DFT results

Formula, Space group, Case, Theory, Remark, Result
single-silanol-terminated (101) surface of α-cristobalite SiO2 with a hydroxyl density of 4.9 nm⁻², -, "etch step (*O)3Si(OCH3) + HF(g) + H2O(g) → (*O)3SiF + CH3OH(g) + H2O(g) (HF replacing OCH3, with H2O as the proton's relay), cell area 1.63 nm²", transition-state theory on HSE06-D3(BJ)//r2SCAN+rVV10, r2SCAN+rVV10 missed its lab check on barriers, log₁₀[k(25 °C)/s⁻¹] for reaction from the adsorbed complex -11.8; log₁₀[k(250 °C)/s⁻¹] for reaction from the adsorbed complex -2.2; log₁₀[k(600 °C)/s⁻¹] for reaction from the adsorbed complex 2.9
amorphous Al2O3 (7.2 OH per nm²) with Ru(tmm)(CO)3 chemisorbed as O-Ru(CO)3(tmm·H)* via H transfer from O-H* to the tmm ligand, -, "reaction Ru(CO)3(tmm·H)* + H2 → Ru(CO)2(tmm·H)(H2)* + CO, surface cell area 1.11 nm², p = 10 Pa", transition-state theory on HSE06-D3(BJ)//r2SCAN+rVV10, not checked against measurements; one patch of a glass that a learned potential made; the precursor's own reaction is doubtful; the slab has a lower form; with estimated vibrations, Arrhenius-form activation energy for release of the gaseous product from the surface at 250 °C 0.22 eV; log10 of the rate coefficient for desorption of the gaseous product in s⁻¹ at 250 °C 11.3
"SiF4 on the 2×1 Si(100) surface, each dimer half NH2- and half H-terminated, with the NH2 ends all on one side of the row", -, 0.85 intact molecules per nm², r2SCAN+rVV10, not checked against measurements, E_ad (negative values indicate attraction to the surface) -0.66 eV
gaseous HfCp2Br2⁻, -, "doublet, anion of: dibromobis(cyclopentadienyl)hafnium", ωB97X-D3(BJ), -, net atomic charge of hafnium in the Hirshfeld scheme 0.39 e; Hirshfeld partial charge on each cyclopentadienyl group -0.32 e; Hirshfeld partial charge on each bromine atom -0.38 e; Hirshfeld spin density on Hf 0.55; Hirshfeld spin population on each cyclopentadienyl ligand 0.17; per-atom Br Hirshfeld spin population 0.05
V_C near SiO2/4H-SiC on the polar (0001) and (000-1) faces, -, "in 4H-SiC, 1.3 Å from Si-face SiO2/4H-SiC(0001) interface 1, site coordinated by 4 Si", HSE06, one site in one model, net spin moment of the cell at charge -2 0.00 Bohr magnetons; closest Si–Si distance across the vacancy at charge -2 2.40 Å
"nitrogen-doped polar orthorhombic HfO2 (space group Pca2_1), N on 3.12% of anion sites, compensating V_O on 1.56% of O sites", -, "(111) film, biaxial misfit strain +2%, Hf32O61N2 computational cell", r2SCAN, not checked against measurements, "mean strain-clamped static permittivity, electronic plus ionic 24.2; clamped out-of-plane dielectric constant of the film (static) 22.0; tr(ε_∞)/3 4.76; κ along the long axis a (static, fixed strain) 20.8; ε_b at fixed strain (static) 25.6; clamped static relative permittivity along the polar axis c 26.3"
6.25 cat.% Sc-doped tetragonal ZrO2 (P42/nmc) with 1.56% compensating plus 3.12% uncompensated vacancies on the O sites, -, "unstressed, disorder represented by a single Zr30Sc2O61 quasirandom cell", LDA, not checked against measurements, shortest cell edge in the pseudocubic setting 5.022 Å; second-longest pseudocubic lattice parameter 5.024 Å; longest pseudocubic lattice parameter 5.087 Å
o-Hf0.5Zr0.5O2(100) surface (polar Pca21 phase), -, "polar axis c, bare, lowest termination found", r2SCAN+rVV10, not checked against measurements, surface energy 1.88 J/m²
monoclinic ordered In0.125Al0.875N, "Cm, monoclinic", "Ca_Al, chemically ordered alloy, 2a site, 4 N neighbors, mean bond length 1.91 Å", DD-RSH-CAM, this method missed its lab check on levels, zero-phonon line (ZPL) for electron capture at q = 0 3.78 eV; reorganization energy for electron capture by the q = 0 defect 0.76 eV; avg. phonon energy (e⁻ capture at q = 0) 68 meV; lower-bound Huang-Rhys factor for capture of an electron by the defect with charge 0 11.1; classical activation energy for non-radiative electron capture by a centre of charge 0 3.00 eV; peak emission energy E_em for electron capture at charge 0 (if radiative) 3.02 eV
a free-standing (101) film of 7 cation layers cut from non-polar orthorhombic (Pbcn) ZrO2, -, "indexed on a 5.0 × 5.6 × 5.2 Å cell, bare", LDA on r2SCAN+rVV10 geometries, not checked against measurements; the Pbcn crystal isn't quite a minimum, specific surface energy (mean of both faces) 1.60 J/m2; ΔE vs. bulk monoclinic (P21/c) 776.3 meV per cation; size of the vacuum-level shift from one face to the other 0.55 eV
amorphous phase of HfSiO4, -, "reaction Si-O + H2 → Si-H + H-O of one molecule with one Si-O bond, one site chosen for a low-lying TS, bond length 1.59 Å, attacked Si neighbors: 4 O, leaving O neighbors: 1 Si + 1 Hf, Si–O–Hf angle: 103°", r2SCAN on r2SCAN+rVV10 geometries, not checked against measurements; a learned potential made the glass; the search is unsure in glasses with a metal, energy of the pre-reaction complex relative to the gas-phase molecule and the bare glass 0.13 eV
the gas-phase reaction TiCp(NMe2)3 + HF → TiCpF(NMe2)2 + HNMe2, -, -, r2SCAN-D4//PBE0-D3(BJ), not checked against measurements, "heat of reaction at 298 K (ΔH, negative if exothermic) -117.4 kJ mol⁻¹"
layered hexagonal (held flat) AlN with Gd on 8.33% of the cation sites, -, "clamped to the wurtzite phase's (0001) plane at -3% biaxial strain, one quasi-random Al44Gd4N48 cell", r2SCAN+rVV10, -, "Al effective coordination number 3.4; d_mean(Al), bond length 1.807 Å; Gd effective coordination number 3.4; d_mean(Gd), bond length 2.157 Å; N effective coordination number 3.2; d_mean(N), bond length 1.810 Å"
N on O's site in amorphous In-Ga oxide (In:Ga = 2:1), -, "at an O site originally bonded to Ga at 1.85 Å, In at 2.17 Å, In at 2.18 Å, Ga at 2.23 Å", r2SCAN, "a learned potential made the glass; not checked against measurements, and a related check on crystals missed; a single hole may be bound too weakly; one site in one model", donor ionization energy (0/+) 0.42 eV; transition level ε(−/0) measured down from the CBM 0.54 eV; transition level ε(0/+) measured from the VBM 0.93 eV; acceptor ionization energy (−/0) 0.82 eV
gaseous PtMe3, -, name: trimethylplatinum, ωB97M-V//ωB97X-D3(BJ), -, "ΔE_relax (cation, neutral geometry → cation geometry) -1.08 eV; anion energy change on optimisation from the neutral molecule's geometry -0.88 eV"
amorphous In-Ga-Zn oxide (In:Ga:Zn = 1:4:1), -, "O atom (bonded to 3 Ga; 2.95 Å from the defect) at interstitial H (charge +1; as a hydroxyl; nearest metals Ga at 2.5 Å, Ga at 2.5 Å, Ga at 2.7 Å, Ga at 2.7 Å and Ga at 2.8 Å)", r2SCAN, such values missed their lab check; a learned potential made the glass, C_Q(¹⁷O) 4.45 MHz; quadrupole asymmetry parameter η 0.59
Σ59 (7-13)[11-2] symmetric tilt grain boundary in fluorite CoSi2, -, -, PBEsol, not checked against measurements; may include another fault beside the boundary; a lower structure may exist, E_GB 1.113 J/m2
C diffusion along the Σ9 (114)[1-10] symmetric tilt grain boundary in bcc W, -, -, RPBE, the same calculation in r2SCAN missed its lab check, relative stability of substitutional C (energy above the lowest-energy C state there) 2.35 eV; excess energy of C on an interstitial site over the most favorable C configuration there 0.00 eV
zinc-blende Si0.5Ge0.5, -, "Zn_Si, ordered alloy, lowest-energy configuration for each charge state", DD-r2SCAN, not checked against measurements, "Ω_rel at q = 0 3.1 Å³; slope of the defect formation energy versus biaxial strain in the (001) plane (tensile positive) for charge state 0 -22 meV/%; lowest slope of formation energy vs. tensile strain among defect orientations, uniaxial stress along [110], charge 0 -37 meV/%; strain derivative of the defect formation energy for uniaxial stress along [110] (tensile strain positive), charge state 0, maximum over defect orientations 16 meV/%"
amorphous TiO2 with 4.1 OH per nm², -, "bis(ethylcyclopentadienyl)ruthenium adsorbed on a full inhibitor layer of (dimethylamino)trimethylsilane (bound by SiMe3(NMe2) + H* → SiC3H9* + C2H7N; 3.4 per nm²), 1.46 nm² cell, gas at 10 Pa", transition-state theory on HSE06-D3(BJ)//r2SCAN+rVV10, not checked against measurements; one patch of a glass that a learned potential made; with estimated vibrations, "log₁₀ of the equilibrium fractional surface coverage of the undissociated molecule at 250 °C, reactions excluded -7.7"
anatase-type TiO2 doped with 2 Ti-site La and 2 O-site Cl per 8 formula units, -, "lowest-energy configuration in the search, zero-stress geometry, symmetry P-1", PBEsol, not checked against measurements; the anatase cell is probably only metastable; the anatase cell is partly reconstructed, "lowest optical phonon frequency ω(Γ) for the 24-atom cell with no LO-TO correction 55 cm⁻¹; highest optic-mode wavenumber at the Brillouin-zone centre (cell of 24 atoms, LO–TO splitting omitted) 808 cm⁻¹"
Al_W in a-Ta40W35Si25, -, site-averaged, r2SCAN, not checked against measurements; a learned potential made the glass; only 1 site gave a value; sites were chosen for an easy hop of the host's atom, "binding energy with an adjacent tungsten vacancy, positive when binding is favorable 0.05 eV; migration energy for exchange with a neighbouring W vacancy 1.84 eV; activation energy of the vacancy hop relative to that of W itself (difference in barriers minus vacancy binding) -0.98 eV"
sublimation In2(C7H17N2O)2(Me)4(s) → In2(C7H17N2O)2(Me)4(g) (C7H17N2O has SMILES CN(C)CC([O-])CN(C)C), -, "molecular crystal, space group P-1, 1 formula unit per primitive cell, an ordered model of a disordered crystal", r2SCAN+rVV10//rev-vdW-DF2, the same calculation in rev-vdW-DF2 missed its lab check on differences between like compounds, energy of sublimation in the static-lattice approximation 150.0 kJ mol⁻¹; heat of sublimation at 298 K 147.8 kJ mol⁻¹
diamond-cubic Ge, Fd-3m, "Be on Ge's site, charge -2", r2SCAN, -, isotropic on-site force constant of Be 8.5 eV/Å²